Calculated properties

formula, space group, system, method, formation energy per atom [eV/atom]
NaV2O5, Pmmn, -, r²SCAN+U, -2.42
LiSrCuSnSe4, I-4, -, r²SCAN+rVV10, -1.05
cubic CrFeGe (chromium iron germanide), F-43m, -, r²SCAN, 0.15
BiNbO4, Imm2, -, r²SCAN, -2.19
triclinic GaMo3O6 (gallium molybdenum oxide), P-1, non-spin-polarized, r²SCAN, -1.87
Mg6As, P-3, -, r²SCAN, -0.19
Ti4Cr2Sn2Ge3, Ibam, -, r²SCAN, -0.38
LaAgMgSe3, Pc, -, r²SCAN+rVV10, -1.47